Computed values

Formula  Space group  System  Method  Remark  Result
gaseous ZrMeF3  -  name: trifluoro(methyl)zirconium  binary-encounter-Bethe (BEB) theory on G0W0 levels//ωB97X-D3(BJ)  not checked against measurements  total electron ionization cross section at 12 eV 0.138 Å²; total electron ionization cross section at 15 eV 0.539 Å²; total electron ionization cross section at 20 eV 2.59 Å²; total electron ionization cross section at 30 eV 5.86 Å²; total electron ionization cross section at 50 eV 9.02 Å²; total electron ionization cross section at 70 eV 10.2 Å²
H-capped GaP(001)-2×2  -  neutral Te atom on P's site, one H per dimer, 1.18 nm² cell  r2SCAN+rVV10  this method missed its lab check; includes a rearrangement of the surface  segregation energy from the ninth atomic layer to the top atomic layer (a covered site) (negative if favourable) -0.84 eV
WC (tungsten carbide)  P$\bar{6}$m2  vacancy-mediated migration of iron, on the W sublattice, in a pair with one W vacancy  optB86b-vdW on r2SCAN geometries  not checked against measurements  vacancy–solute binding energy, positive for attraction 0.06 eV
amorphous phase of In-Ga-Zn-O with 2:3:1 cation stoichiometry  -  O atom (bonded to 4 In; 3.06 Å from the defect) at an O vacancy holding one H (charge +1; as H on metal; the missing O was bonded to 1 In, 2 Ga and 1 Zn; nearest metals Ga at 1.8 Å, Zn at 2.2 Å, In at 2.4 Å, Ga at 3.1 Å and Zn at 3.5 Å)  DFT (r2SCAN)  such values missed their lab check; a learned potential made the glass; includes a lasting rearrangement of the glass  oxygen-17 quadrupolar coupling C_Q 1.17 MHz; quadrupole asymmetry parameter η 0.35